{"compound": "a-InGaZnO4 (cooling rate 270 K/ps)", "system": "Ga atom (bonded to 4 O; 3.13 Å from the defect) at interstitial H (charge +1; as a hydroxyl; nearest metals Ga at 2.4 Å, In at 2.6 Å, In at 2.8 Å, Zn at 2.9 Å and Ga at 3.1 Å)", "method": "r2SCAN", "remark": "not checked against measurements; a learned potential made the glass; without the cell's charged background, about 0.2 eV higher per unit of positive charge; with the core hole its sign may differ", "initial-state contribution to the Ga 1s binding energy shift from the average over Ga atoms in the defect-free film [eV]": -0.28, "initial-state chemical shift of the Ga 1s XPS binding energy from the same atom's defect-free value [eV]": 0.04}
{"compound": "amorphous In-Ga-Zn oxide (In:Ga:Zn = 2:1:1)", "system": "Ga atom (bonded to 4 O; 3.51 Å from the defect) at interstitial H (charge +1; as a hydroxyl; nearest metals Zn at 2.5 Å, In at 2.7 Å, In at 2.8 Å, In at 3.2 Å and In at 3.2 Å)", "method": "r2SCAN", "remark": "not checked against measurements; a learned potential made the glass; without the cell's charged background, about 0.2 eV higher per unit of positive charge; with the core hole its sign may differ", "initial-state contribution to the Ga 1s binding energy shift from the average over Ga atoms in the defect-free film [eV]": -0.07, "initial-state chemical shift of the Ga 1s XPS binding energy from the same atom's defect-free value [eV]": 0.07}
{"compound": "a-InGaZnO (In:Ga:Zn = 1:2:1)", "system": "Ga atom (with a share of the trapped electrons; neighbours O at 1.85, 1.88 and 1.95 Å; nearest metal In at 2.53 Å; 1.6 Å from the defect) at an O vacancy holding one H (charge -1; as H on metal; the missing O was bonded to 1 In, 2 Ga and 1 Zn; nearest metals Ga at 1.6 Å, In at 1.8 Å, Ga at 2.1 Å, Zn at 2.6 Å and Zn at 3.6 Å)", "method": "r2SCAN", "remark": "not checked against measurements; a learned potential made the glass; metals trap two of the electrons, and in HSE06 such forms are almost never as stable as charge +1; without the cell's charged background, about 0.2 eV higher per unit of positive charge; with the core hole its sign may differ", "initial-state contribution to the Ga 1s binding energy shift from the average over Ga atoms in the defect-free film [eV]": -0.38, "initial-state chemical shift of the Ga 1s XPS binding energy from the same atom's defect-free value [eV]": -0.31}
{"compound": "a-InGaZnO (In:Ga:Zn = 4:2:3)", "system": "Ga atom (bonded to 4 O; 3.26 Å from the defect) at an O vacancy (charge +2; the missing O was bonded to 2 In, 1 Ga and 1 Zn; nearest metals Zn at 2.0 Å, In at 2.2 Å, Ga at 2.3 Å, In at 2.6 Å and Zn at 3.1 Å)", "method": "r2SCAN", "remark": "not checked against measurements; a learned potential made the glass; without the cell's charged background, about 0.2 eV higher per unit of positive charge; with the core hole its sign may differ", "initial-state contribution to the Ga 1s binding energy shift from the average over Ga atoms in the defect-free film [eV]": 0.04, "initial-state chemical shift of the Ga 1s XPS binding energy from the same atom's defect-free value [eV]": -0.31}
{"compound": "a-In-Ga-O (cation ratio In:Ga = 1:1)", "system": "Ga atom (neighbours O at 1.79, 1.85 and 1.87 Å; H at 1.65 Å; nearest metal Ga at 2.83 Å; 1.65 Å from the defect) at an O vacancy holding two H (charge +2; as one H on metal and a hydroxyl; the missing O was bonded to 1 In and 2 Ga; nearest metals In at 2.0 Å, Ga at 2.2 Å, Ga at 2.2 Å, Ga at 3.2 Å and In at 3.3 Å)", "method": "r2SCAN", "remark": "not checked against measurements; a learned potential made the glass; the structure isn't a minimum in HSE06; without the cell's charged background, about 0.2 eV higher per unit of positive charge; with the core hole its sign may differ", "initial-state contribution to the Ga 1s binding energy shift from the average over Ga atoms in the defect-free film [eV]": 0.30, "initial-state chemical shift of the Ga 1s XPS binding energy from the same atom's defect-free value [eV]": 0.28}
{"compound": "a-In-Ga-O (cation ratio In:Ga = 1:2)", "system": "Ga atom (bonded to 4 O; 3.68 Å from the defect) at an O vacancy (charge 0; the missing O was bonded to 2 In and 2 Ga; nearest metals Ga at 1.5 Å, In at 1.9 Å, In at 2.3 Å, Ga at 2.5 Å and Ga at 3.4 Å)", "method": "r2SCAN", "remark": "not checked against measurements; a learned potential made the glass; with the core hole its sign may differ", "initial-state contribution to the Ga 1s binding energy shift from the average over Ga atoms in the defect-free film [eV]": 0.10, "initial-state chemical shift of the Ga 1s XPS binding energy from the same atom's defect-free value [eV]": 0.02}
{"compound": "a-InGaZnO (In:Ga:Zn = 1:3:2)", "system": "Ga atom (bonded to 4 O; 2.28 Å from the defect) at interstitial H (charge -1; as H on metal; nearest metals In at 1.7 Å, Zn at 1.9 Å, Ga at 2.3 Å, Ga at 2.9 Å and In at 3.3 Å)", "method": "r2SCAN", "remark": "not checked against measurements; a learned potential made the glass; usually not the lowest form at this charge; without the cell's charged background, about 0.2 eV higher per unit of positive charge; with the core hole its sign may differ", "initial-state contribution to the Ga 1s binding energy shift from the average over Ga atoms in the defect-free film [eV]": 0.11, "initial-state chemical shift of the Ga 1s XPS binding energy from the same atom's defect-free value [eV]": -0.05}
{"compound": "amorphous form of Ga2O3", "system": "Ga atom (bonded to 4 O; to 5 O without the defect; 2.28 Å from the defect) at an O vacancy holding one H (charge +1; as H on metal; the missing O was bonded to 3 Ga; nearest metals Ga at 1.8 Å, Ga at 2.0 Å, Ga at 2.3 Å, Ga at 3.1 Å and Ga at 3.2 Å)", "method": "r2SCAN", "remark": "not checked against measurements; a learned potential made the glass; without the cell's charged background, about 0.2 eV higher per unit of positive charge; with the core hole its sign may differ", "initial-state contribution to the Ga 1s binding energy shift from the average over Ga atoms in the defect-free film [eV]": 0.30, "initial-state chemical shift of the Ga 1s XPS binding energy from the same atom's defect-free value [eV]": 0.09}
{"compound": "amorphous Ga-Zn oxide (Ga:Zn = 1:1)", "system": "Ga atom (bonded to 4 O; 3.15 Å from the defect) at an O vacancy (charge +2; the missing O was bonded to 1 Ga and 3 Zn; nearest metals Zn at 2.0 Å, Zn at 2.3 Å, Zn at 2.5 Å, Ga at 3.2 Å and Ga at 3.2 Å)", "method": "r2SCAN", "remark": "not checked against measurements; a learned potential made the glass; includes a lasting rearrangement of the glass; without the cell's charged background, about 0.2 eV higher per unit of positive charge; with the core hole its sign may differ", "initial-state contribution to the Ga 1s binding energy shift from the average over Ga atoms in the defect-free film [eV]": 1.11, "initial-state chemical shift of the Ga 1s XPS binding energy from the same atom's defect-free value [eV]": 1.32}
{"compound": "amorphous In-Ga oxide (In:Ga = 1:5)", "system": "Ga atom (bonded to 4 O; 3.92 Å from the defect) at an O vacancy holding one H (charge +1; as H on metal; the missing O was bonded to 3 Ga; nearest metals Ga at 2.0 Å, Ga at 2.2 Å, Ga at 2.7 Å, Ga at 3.0 Å and Ga at 3.3 Å)", "method": "r2SCAN", "remark": "not checked against measurements; a learned potential made the glass; includes a lasting rearrangement of the glass; without the cell's charged background, about 0.2 eV higher per unit of positive charge; with the core hole its sign may differ", "initial-state contribution to the Ga 1s binding energy shift from the average over Ga atoms in the defect-free film [eV]": 0.13, "initial-state chemical shift of the Ga 1s XPS binding energy from the same atom's defect-free value [eV]": 0.09}
{"compound": "amorphous In-Ga-Zn oxide (In:Ga:Zn = 2:1:2)", "system": "Ga atom (bonded to 4 O; 2.34 Å from the defect) at interstitial H (charge +1; as a hydroxyl; nearest metals Ga at 2.3 Å, Zn at 2.5 Å, In at 2.5 Å, Ga at 2.6 Å and Zn at 2.9 Å)", "method": "r2SCAN", "remark": "not checked against measurements; a learned potential made the glass; without the cell's charged background, about 0.2 eV higher per unit of positive charge; with the core hole its sign may differ", "initial-state contribution to the Ga 1s binding energy shift from the average over Ga atoms in the defect-free film [eV]": 0.11, "initial-state chemical shift of the Ga 1s XPS binding energy from the same atom's defect-free value [eV]": 0.13}
{"compound": "a-InGaZnO (In:Ga:Zn = 2:2:1)", "system": "Ga atom (bonded to 6 O; to 5 O without the defect; 3.65 Å from the defect) at interstitial H (charge -1; as H on metal; nearest metals Ga at 1.8 Å, In at 2.0 Å, In at 2.7 Å, In at 3.0 Å and Ga at 3.0 Å)", "method": "r2SCAN", "remark": "not checked against measurements; a learned potential made the glass; usually not the lowest form at this charge; without the cell's charged background, about 0.2 eV higher per unit of positive charge; with the core hole its sign may differ", "initial-state contribution to the Ga 1s binding energy shift from the average over Ga atoms in the defect-free film [eV]": -0.32, "initial-state chemical shift of the Ga 1s XPS binding energy from the same atom's defect-free value [eV]": -0.34}
{"compound": "a-In-Ga-O (cation ratio In:Ga = 3:1)", "system": "Ga atom (bonded to 4 O; 3.35 Å from the defect) at an O vacancy holding one H (charge +1; as H on metal; the missing O was bonded to 2 In and 2 Ga; nearest metals Ga at 2.0 Å, In at 2.1 Å, Ga at 2.3 Å, In at 2.7 Å and Ga at 3.3 Å)", "method": "r2SCAN", "remark": "not checked against measurements; a learned potential made the glass; without the cell's charged background, about 0.2 eV higher per unit of positive charge; with the core hole its sign may differ", "initial-state contribution to the Ga 1s binding energy shift from the average over Ga atoms in the defect-free film [eV]": 0.04, "initial-state chemical shift of the Ga 1s XPS binding energy from the same atom's defect-free value [eV]": 0.05}
{"compound": "a-InGaZnO (In:Ga:Zn = 1:3:6)", "system": "Ga atom (bonded to 4 O; 2.40 Å from the defect) at interstitial H (charge -1; as H on metal; nearest metals Zn at 1.6 Å, Ga at 2.4 Å, Zn at 2.8 Å, Zn at 2.9 Å and Zn at 3.0 Å)", "method": "r2SCAN", "remark": "not checked against measurements; a learned potential made the glass; usually not the lowest form at this charge; without the cell's charged background, about 0.2 eV higher per unit of positive charge; with the core hole its sign may differ", "initial-state contribution to the Ga 1s binding energy shift from the average over Ga atoms in the defect-free film [eV]": -0.09, "initial-state chemical shift of the Ga 1s XPS binding energy from the same atom's defect-free value [eV]": 0.08}
{"compound": "a-InGaZnO (In:Ga:Zn = 1:1:2)", "system": "Ga atom (bonded to 4 O; 3.39 Å from the defect) at an O vacancy holding two H (charge 0; as two H on metals; the missing O was bonded to 2 In and 2 Zn; nearest metals Zn at 1.8 Å, In at 2.2 Å, In at 2.4 Å, Zn at 3.0 Å and Ga at 3.4 Å)", "method": "r2SCAN", "remark": "not checked against measurements; a learned potential made the glass; with the core hole its sign may differ", "initial-state contribution to the Ga 1s binding energy shift from the average over Ga atoms in the defect-free film [eV]": -0.40, "initial-state chemical shift of the Ga 1s XPS binding energy from the same atom's defect-free value [eV]": 0.06}